DFT results

| formula | case | functional | remark | result |
|---|---|---|---|---|
| clean Ru(0001) | surface Ru atom (bonded to H and 9 Ru, and to C of the adsorbate; level with the adsorbate-free surface's top heavy atom) beside intact adsorbed CpH, adsorption density 0.99 nm⁻² | RPBE ΔSCF on r2SCAN+rVV10 geometries | its lab check passed, but had no case like this | Ru 3d5/2 BE (vs. E$_{F}$, one-point calibration to experiment) 279.72 eV; Ru 3d5/2 CLS relative to the substrate component -0.28 eV |
| hydroxylated monoclinic ZrO2(-111), with 4.5 bridging OH per nm² | Ru atom (bonded to 10 C) of intact adsorbed Ru(EtCp)2, coverage 0.75 per nm² | HSE06 ΔSCF on r2SCAN+rVV10 geometries | its lab check passed, but had no case like this; its calibration, in a metal, may not carry over; less sure for a transition metal in a compound | BE(Ru 3d5/2) relative to E$_{vac}$ of the surface prior to adsorption (single-line experimental calibration) 285.05 eV |